Crystal, Space group, Method, Remark, ΔH_mix relative to LiCuGa2Se4 (I-4) and LiCuGa2S4 (I-4) [meV per atom]
LiCuGa2SeS3, P1, rMS-RPBEl, doubtful: it includes the strain energy of another functional's geometry, 4.838